First-principles data

Y6SbP2Se3 (P-1), substitutional Br impurity at the P site, 1 in 6 / vdW-DF-C09 (remark: doubtful: it includes the strain energy of another functional's geometry) / substitution energy E_sub 0.96 eV
barium iridate (C2/c), substitutional Br impurity at the O site (site 5 of 5), 1 in 18 / r²SCAN (remark: doubtful) / substitution energy E_sub 2.91 eV
Au10Zn2Bi (P-1), substitutional Ga impurity at the Zn site (site 1 of 2), 1 in 4 / PET-OMAD-S (machine-learned potential) / substitution energy E_sub 0.11 eV
NiAs-type cobalt monoantimonide, substitutional Bi impurity at the Sb site, 1 in 16 / HSE / substitution energy E_sub 0.87 eV